DFT results

Calculations on C20H8S2 (P21/c) (at 4.5 GPa) with DD-r2SCANH yield a calculated lowest direct bandgap of 2.908 eV.
With BLYP, we obtain for tetragonal ordered Cd0.25Hg0.25Zn0.5S (I-42m, No. 121) (+1% uniaxial strain along [001]) a calculated lowest direct bandgap of 0.926 eV.
With DD-r2SCANH, we obtain for monoclinic C28H32CdO9 (C2, No. 5) a calculated lowest direct bandgap of 5.422 eV.
With r2SCAN+D3(BJ), we obtain for monoclinic ordered Bi2Te2Se0.5S0.5 (P2/m, No. 10) a calculated lowest direct bandgap of 0.564 eV.
With r2SCAN+rVV10, we obtain for trigonal B2BaF8 (P-3m1, No. 164) a calculated lowest direct bandgap of 8.503 eV.
With RS-DDH, we obtain for triclinic C22H12S4 (P-1, No. 2) a calculated lowest direct bandgap of 3.094 eV.
With r²SCAN, we obtain for rhombohedral F6RhSb (R-3, No. 148) (remark: doubtful: it relaxed to a cell whose proportions differ from the given one's by over 8%) a calculated lowest direct bandgap of 1.996 eV.
Calculations on K5H4Br (R-3m) with GGA-PBEsol yield a calculated lowest direct bandgap of 3.429 eV.